## BeCd3Se2Te2 (Cmm2)
PET-OMAD-S (machine-learned potential) results
incompressibility: 49 GPa

## intermetallic TiTaNbAl5 (P4/mmm)
HSE06 results
incompressibility: 134 GPa